DFT results

Task: estimate the rVV10 result for Ge2SnS2Se4 [P3m1, #156].
Answer: heat of formation -0.2 eV/atom

Q: What does r2SCAN give for In2AlGaTe4 [Cm, #8]?
A: The heat of formation is -0.4 eV/atom.

Q: What does optB88-vdW give for YSbO2F2 [P-4m2, #115]?
A: The heat of formation is -3.0 eV/atom.

Task: estimate the HSE06 result for WRuCu2 [I-4m2].
Answer: heat of formation 0.2 eV/atom

Task: estimate the MS0 result for AlScZr2 [P4mm, #99].
Answer: heat of formation -0.2 eV/atom

Task: estimate the PET-MAD-S 1.6 (machine-learned potential) result for W5Nb3 [P-4m2, #115].
Answer: heat of formation 0.1 eV/atom

Task: estimate the PBEsol result for Sc2TiN [Immm, #71].
Answer: heat of formation -1.0 eV/atom

Task: estimate the optPBE-vdW result for CdY3N [Pmmm, #47].
Answer: heat of formation -0.9 eV/atom